We ran MACE-MPA-0 (machine-learned potential) on V_{Se}^× (next to 6 Sn) in SrSn2Se3 (space group P-3m1) (24-atom cell, from the pure elements) and found that its energy of formation is 2.1 eV.
When the (100) surface of Ba2Au5Ga (space group I4mm) (16.3 Å film) is calculated with HSE06 (remark: doubtful: it includes the strain energy of another functional's geometry), the surface energy γ is 0.6 J/m^2.